| formula | space group | system | functional | VBM depth below vacuum [eV] |
|---|---|---|---|---|
| FrZnI3 | Cmc21, #36 | (110) face, 14.5 Å film | TASK | 5.94 |
| barium holmium niobate (Ba2HoNbO6) | Fm-3m, #225 | (110) face, 11.9 Å film | PBEsol | 4.07 |
| GaAlP2 | C2/m, #12 | (100) face, 19.3 Å film | r²SCAN | 4.88 |
| CuGePS | R3m, #160 | (11-20) face, 7.5 Å film | SOGGA | 5.06 |